DFT results

tetragonal Ga1 La5 Te8 [I-4] by r2SCAN+rVV10 shifted to the HSE06 gap => long-wavelength index of refraction 3.30, electronic dielectric constant 10.9, 589 nm refractive index 4.34, Δn (long-wavelength limit) 0.055, optical anisotropy Δn (589 nm) 0.188, direct absorption onset at α = 1 μm⁻¹ 1.88 eV
orthorhombic Al9 Ca2 Pd3 [Cmcm] by r2SCAN => absorption cross section per unit volume of a small sphere in water from 400 to 700 nm 9.9 μm²/μm³, absorption cross section per unit volume of a small sphere in water from 700 to 1350 nm 3.2 μm²/μm³
tetragonal Au1 Sc4 Zn3 [P4/mmm] by r2SCAN => CIELAB lightness L* 73, a* 1, b* coordinate in CIELAB colour space 2, C* value in CIELAB color space 2
orthorhombic P1 Ru2 [Pnma] by r2SCAN => ε_2 at 3 eV excluding the intraband (Drude) term 16, ε_2 at 5 eV excluding the intraband (Drude) term 11
TiWP2 [Imm2] by r2SCAN => density of states at the Fermi level 0.083 per eV per atom
tetragonal Ag4 Mg1 Y3 [P4/mmm] by r2SCAN => ρλ product along the least favorable axis 13.1 ×10⁻¹⁶ Ω m²
VPd5As [P4/mmm] by r2SCAN => cell volume per atom 15.5 Å3/atom
monoclinic C18H14Cl2CoN2 [P2/c] by r2SCAN+rVV10 => conduction-band effective mass at 3° from the normal to the (001) plane 37 m₀
Pd4Pt2Bi [C2/m] by r2SCAN => ε_2 at 0.5 eV excluding the intraband (Drude) term 114, ε_2 at 0.75 eV excluding the intraband (Drude) term 95, ε_2 at 1 eV excluding the intraband (Drude) term 66, ε_2 at 1.25 eV excluding the intraband (Drude) term 39, ε_2 at 1.5 eV excluding the intraband (Drude) term 30, ε_2 at 2 eV excluding the intraband (Drude) term 21
hexagonal Ba1 Ga9 Ru2 [P6/mmm] by r2SCAN => avg. Bader charge (Ba) 1.27 e, avg. Bader charge (Ru) -0.97 e, avg. Bader charge (Ga) 0.07 e
monoclinic Ba5 Ca1 [C2/m] by r2SCAN => orbital-resolved DOS at E_F for Ba 5d (eV⁻¹ per Ba atom) 0.59, orbital-resolved DOS at E_F for Ca 3d (eV⁻¹ per Ca atom) 0.35
monoclinic Co1 Mn1 Ni1 Se3 [P21/m] by r2SCAN+rVV10 => per-atom electron population of the occupied Ni(3d) states 8.8, Ni 3d-band center vs. E_F (occupied states) -2.28 eV, per-atom electron population of the occupied Co(3d) states 7.7, Co 3d-band center vs. E_F (occupied states) -2.52 eV, per-atom electron population of the occupied Mn(3d) states 5.5, Mn 3d-band center vs. E_F (occupied states) -3.19 eV